transition-state theory on r2SCAN+rVV10 run on clean (111) facet of Cu, reaction Si(nBu)(OH)3 → C4H11O3Si* + H* (by O-H scission; Si(nBu)(OH)3 = butyltrihydroxysilane), 0.88 nm² slab cell, gas phase at 10 Pa (remark: this method missed its lab check on sticking probabilities; crowded by its periodic images) finished: Arrhenius activation energy of the reaction from the adsorbed state (250 °C) = 0.74 eV, log10 of the prefactor of the reaction from the adsorbed state in s⁻¹ (250 °C) = 12.4, log10 of the rate constant of the reaction from the adsorbed state in s⁻¹ (250 °C) = 5.3, log10 of the reverse rate constant in s⁻¹ (250 °C) = 1.4, log10 of the reaction probability per collision (250 °C) = -2.6
ωB97M-V//ωB97X-D3(BJ) run on gaseous Re(O)Me⁻, quartet, anion of: methyloxorhenium (remark: a ground state's spin is unsure) finished: electronic energy of the doublet relative to the quartet = 0.05 eV